DFT results

Formula	Space group	Case	Method	Remark	Result
hydroxylated w-ZnO(0001) with a bridging OH coverage of 5.6 nm⁻²	-	surface O atom (bonded to H and 2 Zn; donating an H bond to O; 0.1 Å above the adsorbate-free surface's top heavy atom) beside intact adsorbed MeOH, adsorbed at an areal density of 0.92/nm²	PBEsol ΔSCF on r²SCAN+rVV10 geometries	the slab has an unscreened polarization field; the slab's own field lowers the top's lines by roughly 0.2 eV against the substrate's; a bond of the surface opens	O 1s binding energy (referenced to the vacuum level of the adsorbate-free surface, calibrated to one measured line) 534.03 eV; O 1s binding energy shift relative to the substrate peak 0.51 eV
beta-silicon nitride	P6_3/m, no. 176	substitutional Re on the Si site, overall spin moment 2 μB when the defect charge is -5, 1 μB when it is -6	hybrid DFT (HSE06)	an unsure charge correction	transition level (5−/6−) above Ev 5.53 eV; transition level (5−/6−) below Ec 0.24 eV
electron-impact cracking of RuCl2(OH) gas to RuCl2⁺ + OH + 2e⁻	-	-	B2GP-PLYP-D3(BJ)//ωB97X-D3(BJ)	not checked against measurements; a ground state's spin is unsure	thermochemical reaction threshold ΔE(0 K) 12.11 eV
an interstitial O2 molecule in amorphous InGaZnO4 of low density (5.53 g/cm³)	-	at a site beside a void where it rests at charge 0 as a triplet O2 molecule, with O bonded to no metal, and O bonded to no metal, Fermi level at the conduction band minimum, against O2 gas	DFT (r2SCAN)	a learned potential made the glass; not checked against measurements, and a related check on crystals missed; without dispersion; one site in one model; includes a lasting rearrangement of the glass	energy required to form the defect in charge state -2 -0.43 eV
Th3P4-type La3Se4	-	r2SCAN-optimized geometry	DFT (r2SCAN)	without dispersion, so weakly bound layers or chains may lie too far apart	average Fermi velocity 2.14 ×10⁵ m/s
gas-phase oxidative addition MoCp2 + SiH2Cl2 → Mo(SiH2Cl)Cp2Cl	-	-	PW6B95-D3(BJ)//ωB97X-D3(BJ)	the same calculation in ωB97M-V missed its lab check on activation energies; spin-contaminated	activation enthalpy ΔH‡ at 298 K for the singlet pathway from isolated reactants 15.4 kJ mol⁻¹
otherwise H-terminated Si(110)	-	band of the antisymmetric deformation of GeH3 bonded to Si (2 modes per cell) at the reacting site before the step GeH3* → GeH* + H2(g) (at two bonded surface atoms (Si-GeH3 and Si-H)), in-plane cell area of 1.3 nm²	r²SCAN+rVV10	-	harmonic band position averaged over modes with intensities as weights 878 1/cm; harmonic frequency with H replaced by D 624 1/cm
aqueous cleavage of the B-O bond of B(OH)2-OPO(OH)2 (a cluster model of borophosphosilicate glass) by F⁻	-	3 extra explicit H2O, [etchant] = 1 M, associative pathway	ωB97M-V/SMD//B3LYP-D4	this method missed its lab check	gas-phase electronic energy term in the Gibbs free energy barrier ΔG‡ at 25 °C 69.2 kJ mol⁻¹; implicit-solvent correction to the activation free energy at 25 °C -31.5 kJ mol⁻¹; ΔZPE term of the free-energy barrier ΔG‡ at 25 °C -2.7 kJ mol⁻¹; thermal enthalpy component of the free energy barrier at 25 °C 1.3 kJ mol⁻¹; -TΔS term in the Gibbs free energy barrier at 25 °C -3.5 kJ mol⁻¹
RuAl (ruthenium aluminide)	Pm-3m, no. 221	Pt solute, rich conditions defined by equilibrium with the elemental solids or by vacancy formation energies falling to zero, other intermetallic or compound phases disregarded	DFT (r2SCAN)	this method missed its lab check	activation energy for Ru-vacancy-mediated diffusion at equilibrium under Ru-rich conditions, referenced to the most stable site 3.97 eV; activation energy for Ru-vacancy-mediated diffusion at equilibrium under Al-rich conditions, referenced to the most stable site 2.54 eV
F-doped amorphous In-Ga-O (one F_O, In:Ga = 1:5)	-	O site, pre-defect bonds 1.82/1.85 Å to Ga and 2.13 Å to In, EF = EC, vs. ½F2 and ½O2	HISS	a learned potential made the glass; not checked against measurements; one site in one model; includes a lasting rearrangement of the glass	energy required to form the defect in charge state -1 0.78 eV
gaseous Mo(PH3)	-	name: (phosphine)molybdenum	r²SCAN-D4//ωB97X-D3(BJ)	not checked against measurements; a species has a lower, rearranged form; the ion is at best metastable	adiabatic electron affinity 0.21 eV
single Rh adatom on Rh(111) with 25% of the surface-layer atoms replaced by Pt	-	-	DFT-PBEsol	functionals disagree on its spin; the added element's arrangement is assumed	shortest distance to an Rh atom at the most stable adsorption site 2.44 Å; vertical adatom height in the most favourable adsorption site, referenced to the clean surface's outermost atom 1.81 Å; Bader partial charge at the energetically preferred site 0.06 e; adatom local spin magnetic moment, magnitude, by Hirshfeld analysis at the energetically most favorable site 0.00 Bohr magnetons
isolated system of one neutral aluminum atom and one neutral manganese atom	-	lowest state found, E_int/Vnn, with Vnn the nuclear repulsion energy	scalar-relativistic r²SCAN	not checked against measurements	screening function at r = 0.15 Å 0.355; screening function at r = 0.2 Å 0.270; screening function at r = 0.25 Å 0.214; screening function at r = 0.3 Å 0.173; screening function at r = 0.35 Å 0.137; screening function at r = 0.4 Å 0.108
pristine ruthenium (0001) substrate	-	C atom (bonded to 3 H and Al, and to Ru of the surface; one of 2 alike) of intact adsorbed AlHMe2, adsorbed at an areal density of 0.99/nm²	RPBE ΔSCF on r²SCAN+rVV10 geometries	its lab check passed, but had no case like this; at best metastable, as a reacted form is lower	C 1s core-level binding energy relative to EF (calibrated against one experimental peak) 283.39 eV
polar orthorhombic (Pca21) ZrO2	-	(001) film at -3% biaxial strain	r²SCAN+rVV10	-	average Born effective charge of Zr 5.39 e; average Born effective charge of O -2.69 e
organosilicate glass (SiCOH) with one methyl group to each Si (modelled as Si22C22O33H66)	-	one Ar atom, at one cell's bottleneck, centred 1.66 Å from the nearest atom of the undisturbed glass, closest contact Ar to H 2.53 Å	transition-state theory on r²SCAN+rVV10	not checked against measurements; the glass is a bond-switching model; the gas only turns or shifts at the saddle; one of the path's saddles is unconfirmed, so the barrier may be too low; uncertain by an order of magnitude or more; a real film may be far more permeable	common logarithm of that cell's permeation coefficient in mol/(m s Pa) for a dilute gas at 25 °C -18.2; common logarithm of that cell's permeation coefficient in mol/(m s Pa) for a dilute gas at 200 °C -16.6; common logarithm of that cell's permeation coefficient in mol/(m s Pa) for a dilute gas at 400 °C -15.7